DFT results

Rb2CaMgAs2 in P-4m2, on the lattice of Rb2CaMgSb2 by GGA-PBEsol (remark: doubtful) -> εs 17.6